Zn2Hg3Te5 (space group I-4m2)
functional: DFT (PBEsol)
lowest optical phonon at the zone centre (negative if imaginary): 20.11 cm⁻¹

GaIr2Ta (space group I4/mmm, No. 139)
functional: r2SCAN meta-GGA
lowest optical phonon at the zone centre (negative if imaginary): 112.1 cm⁻¹

CoSn2 (space group Fm-3m), +1% biaxial strain in the (001) plane
functional: MACE-MPA-0 (machine-learned potential)
lowest optical phonon at the zone centre (negative if imaginary): 139.7 cm⁻¹

MoTaGe2Si2 (space group Amm2, No. 38)
functional: DFT (PBEsol)
lowest optical phonon at the zone centre (negative if imaginary): 129.4 cm⁻¹

MoTi2HfN4 (space group P3m1, No. 156)
functional: DFT (PBEsol)
lowest optical phonon at the zone centre (negative if imaginary): 95.32 cm⁻¹
resistivity from phonons at 300 K (in the basal plane): 79.24 μΩ cm
resistivity from phonons at 300 K (along c): 63.57 μΩ cm
electron-phonon coupling constant λ: 0.862
electrons' mean free path at 300 K: 1.836 nm

SrBaK2Sb2 (space group P-4m2, No. 115)
functional: SevenNet-l3i5 (machine-learned potential)
lowest optical phonon at the zone centre (negative if imaginary): 39.13 cm⁻¹

Zn3VNb2Ti6 (space group Cmmm, No. 65)
functional: PET-OMat-S (machine-learned potential)
lowest optical phonon at the zone centre (negative if imaginary): 51.51 cm⁻¹

Ga2PdNiTi2 (space group P-6m2, No. 187), P = 12 GPa
functional: HSEsol
lowest optical phonon at the zone centre (negative if imaginary): 33.22 cm⁻¹